* MoN [Pnma], Mg migration by the interstitial mechanism, axes b < c < a: DFT (r2SCAN) Bader charge of Mg in the lowest-energy configuration 1.61 e, local magnetic moment on Mg in the most stable configuration 0 μ_B, ground-state relaxation volume 15.5 Å^3, closest Mg-N contact in the lowest-energy structure 1.87 angstrom, closest Mg-Mo contact in the lowest-energy structure 2.29 angstrom
* bixbyite indium sesquioxide [Ia-3], Mg-for-In substitution neighboring a W-for-In substitution (Mg_In–W_In), charge +2, on the In site with 6 O at 2.18 Å and the In site with 6 O at 2.13 to 2.23 Å, atom: Mg with 6 O at 2.04 to 2.51 Å, part of the defect: DFT (r2SCAN) net Bader charge on Mg in the ground state 1.70 e